Calculated properties

Q: What does r²SCAN+rVV10 give for hexafluorobutadiene adsorbed on Si(111), with one Cl on each top Si atom (coverage 0.87 per nm², intact) (remark: not checked against measurements)?
A: The binding energy to the surface (negative if bound) is -0.34 eV.